Calculated properties

Pd2Au2Al (I4/mmm), tin at the aluminum position (Sn(Al)), 1 in every 5 substituted by SOGGA → substitution energy E_sub 1.23 eV
IrRhCoCu (P3m1), nickel at the cobalt position (Ni(Co)), 1 in every 9 substituted by MACE-MPA-0 (machine-learned potential) → substitution energy E_sub 0.07 eV
Hf2TaRu (P4/mmm), scandium at the hafnium position (Sc(Hf)), 1 in every 16 substituted by mBEEF (remark: doubtful: it includes the strain energy of another functional's geometry) → substitution energy E_sub 0.38 eV
In5Ga2As7 (Cm), germanium at the gallium position (Ge(Ga)) (site 1 of 2), 1 in every 6 substituted by r2SCAN+D3(BJ)-ATM (remark: doubtful: it includes the strain energy of another functional's geometry) → substitution energy E_sub 1.16 eV
In7NP3As3 (Imm2), titanium at the indium position (Ti(In)) (site 7 of 7), 1 in every 14 substituted by r²SCAN → substitution energy E_sub -0.19 eV
RuSi4P4 (P1), tellurium at the phosphorus position (Te(P)) (site 4 of 4), 1 in every 24 substituted by HSE (remark: doubtful: it includes the strain energy of another functional's geometry) → substitution energy E_sub 2.82 eV
Zr2AgIn (P4/mmm), palladium at the silver position (Pd(Ag)), 1 in every 8 substituted by GGA-PBEsol → substitution energy E_sub -1.06 eV
TaCo2Al (Fm-3m), Bi substituting for Ta, 1 in 8 by r²SCAN → substitution energy E_sub 3.47 eV
TiIrCuAl (F-43m), nickel at the iridium position (Ni(Ir)), 1 in every 8 substituted by PET-OMat-S (machine-learned potential) → substitution energy E_sub 0.80 eV
WZ GaAs, bismuth at the arsenic position (Bi(As)), 1 in every 24 substituted by r²SCAN → substitution energy E_sub 1.33 eV
Sr2Au5Al5 (Pmmm), copper at the gold position (Cu(Au)) (next to 6 Al), 1 in every 10 substituted by HSE → substitution energy E_sub 0.65 eV
Hf2TiSe4Te2 (C2/m), yttrium at the hafnium position (Y(Hf)), 1 in every 6 substituted by BEEF-vdW (remark: doubtful: it includes the strain energy of another functional's geometry) → substitution energy E_sub -0.52 eV
HfZrIr6 (P4/mmm), titanium at the zirconium position (Ti(Zr)), 1 in every 4 substituted by r2SCAN+SOC (remark: doubtful: it includes the strain energy of another functional's geometry) → substitution energy E_sub 0.17 eV
MnFe2Ni2 (R-3m), copper at the iron position (Cu(Fe)), 1 in every 14 substituted by HSE (remark: doubtful: it includes the strain energy of another functional's geometry) → substitution energy E_sub 0.15 eV
Zn3V2O8 (Cmce), Fe substituting for Zn (site 1 of 2), 1 in 6 by GGA-PBEsol → substitution energy E_sub 1.06 eV
Cd4Hg3S5Se2 (Cm), iodine at the selenium position (I(Se)) (next to 3 Cd and 1 Hg), 1 in every 6 substituted by LDA (remark: doubtful: it includes the strain energy of another functional's geometry) → substitution energy E_sub 0.13 eV
Ni2Si3 (P6_3/mmc), platinum at the nickel position (Pt(Ni)), 1 in every 12 substituted by r²SCAN → substitution energy E_sub -0.29 eV
ScGa5Al2N8 (Cm), silicon at the gallium position (Si(Ga)) (site 5 of 5), 1 in every 10 substituted by GGA-PBEsol → substitution energy E_sub 0.41 eV
Cs2PbPdCl6 (Fm-3m), platinum at the palladium position (Pt(Pd)), 1 in every 4 substituted by PET-OMat-S (machine-learned potential) → substitution energy E_sub 0.68 eV
TaWS2Se2 (P3m1), indium at the tungsten position (In(W)), 1 in every 4 substituted by r2SCAN+D3(BJ) → substitution energy E_sub 3.87 eV
Mn2FeCo2Ni7 (P4mm), rhenium at the manganese position (Re(Mn)) (next to 12 Ni), 1 in every 8 substituted by GGA-PBEsol → substitution energy E_sub 0.23 eV
2H-NbS2 (P63/mmc), Sb substituting for Nb, 1 in 8 by optB86b-vdW (remark: doubtful: it includes the strain energy of another functional's geometry) → substitution energy E_sub 4.20 eV
Sn5Te7 (P-3m1), indium at the tin position (In(Sn)) (site 2 of 3), 1 in every 15 substituted by rVV10 → substitution energy E_sub -0.06 eV
Al2O3 (Pbcn), palladium at the aluminum position (Pd(Al)), 1 in every 16 substituted by r2SCAN+D3(BJ) (remark: doubtful: it includes the strain energy of another functional's geometry) → substitution energy E_sub 8.09 eV
Sc5Ir3 (P-1), hafnium at the scandium position (Hf(Sc)) (site 2 of 3), 1 in every 20 substituted by GGA-PBEsol → substitution energy E_sub 0.17 eV
wurtzstannite Cu2ZnSnS4, tantalum at the tin position (Ta(Sn)), 1 in every 4 substituted by HSE (remark: doubtful: it includes the strain energy of another functional's geometry) → substitution energy E_sub -0.54 eV
TiNbCN (C2/m), manganese at the titanium position (Mn(Ti)) (next to 5 C and 1 N), 1 in every 12 substituted by SevenNet-l3i5 (machine-learned potential) → substitution energy E_sub 2.99 eV
ZrSnS4 (Pmn21), Bi substituting for Sn, 1 in 4 by SevenNet-0 (machine-learned potential) (remark: doubtful: it includes the strain energy of another functional's geometry) → substitution energy E_sub 0.87 eV
PdSnSe3, bismuth at the selenium position (Bi(Se)) (next to 3 Pd) in a sheet, 1 in every 12 substituted by TM (remark: doubtful: it includes the strain energy of another functional's geometry) → substitution energy E_sub 0.43 eV
Ni6Cu4Sn3Bi (Cm), antimony at the tin position (Sb(Sn)) (8-fold site), 1 in every 9 substituted by r2SCAN+SOC (remark: doubtful: it includes the strain energy of another functional's geometry) → substitution energy E_sub -0.06 eV
alpha-TeVO4 (P21/c), Ta substituting for V, 1 in 8 by BEEF-vdW (remark: doubtful: it includes the strain energy of another functional's geometry) → substitution energy E_sub -1.27 eV
MgZn3S4 (I-42m), chlorine at the sulfur position (Cl(S)), 1 in every 16 substituted by GGA-PBEsol (remark: doubtful) → substitution energy E_sub 1.57 eV